Calculated properties

According to r²SCAN+rVV10, C8H14N2O2 (space group #2) has an electron effective mass for density of states calculations of 9.5 m_0, an effective density of states in the conduction band at 300 K of 7.4e+20 per cm³, an E_CB2 − E_CB1 of 0.03 eV, an effective hole mass of 14 m_0, a m_dh* of 11 m_0 and a N_V (300 K) of 8.8e+20 per cm³.